{"compound": "Lu2SI2", "space_group": "R-3m", "method": "r2SCAN+rVV10", "elongation ratio of the Wulff shape": 1, "particle flatness (Wulff model)": 4.354, "proportion of the equilibrium particle surface occupied by the dominant facet type [%]": 64, "average surface energy γ_avg of the Wulff particle [J/m2]": 0.29, "5 nm particle formation energy [eV atom⁻¹]": -1.601, "equilibrium morphology sphericity": 0.66}
{"compound": "Cu3BSe4", "space_group": "I-42m", "method": "r2SCAN+rVV10", "elongation ratio of the Wulff shape": 1, "particle flatness (Wulff model)": 1, "proportion of the equilibrium particle surface occupied by the dominant facet type [%]": 48, "average surface energy γ_avg of the Wulff particle [J/m2]": 0.61, "5 nm particle formation energy [eV atom⁻¹]": -0.127, "equilibrium morphology sphericity": 0.93}
{"compound": "Zr5O2N5", "space_group": "C2/m", "method": "DFT (r2SCAN)", "elongation ratio of the Wulff shape": 1.01, "particle flatness (Wulff model)": 1.23, "proportion of the equilibrium particle surface occupied by the dominant facet type [%]": 23, "average surface energy γ_avg of the Wulff particle [J/m2]": 1.578, "5 nm particle formation energy [eV atom⁻¹]": -2.116, "equilibrium morphology sphericity": 0.91}
{"compound": "Ti3O5", "space_group": "C2/m", "method": "r2SCAN+rVV10", "elongation ratio of the Wulff shape": 1.05, "particle flatness (Wulff model)": 1.121, "proportion of the equilibrium particle surface occupied by the dominant facet type [%]": 34, "average surface energy γ_avg of the Wulff particle [J/m2]": 1.21, "5 nm particle formation energy [eV atom⁻¹]": -3.171, "equilibrium morphology sphericity": 0.89}